BeF2 (space group I-4m2) by HSE06 => calculated least direct gap 10.11 eV
MgNi4P2 (space group P42/mnm) by r2SCAN => density 6.33 g/cm³, energy above competing phases -10 meV/atom, cohesive energy 4.44 eV/atom, states at Fermi level 0.46 per eV per atom
Rb$_2$LiBr$_3$ (space group Cmcm, orthorhombic) by HSE06 => calculated band gap 5.54 eV
TaPt (space group P4/mmm) by PBE => formation energy -0.64 eV per atom